{"formula": "B19 WIr", "sg": "Pmma", "xc": "WC", "mean density of states in a window of roughly ±0.4 eV centred on E_F [states/eV per atom]": 0.637}
{"formula": "Sb₃S₂", "sg": "R-3m", "xc": "PET-OMat-S (machine-learned potential)", "E_form [eV atom⁻¹]": -0.07}